Computed values

formula	symmetry	case	method	N↑ − N↓ in the atom's Voronoi cell [electrons]
diamond cubic Si	Fd-3m	C on Si's site next to Pt on Si's site, charge -1, spin 1/2, about Cs symmetry, nucleus: Si with 4 Si at 2.35 to 2.39 Å, 5.44 Å from the atom with the most spin	r2SCAN on HSE06 geometries	0.019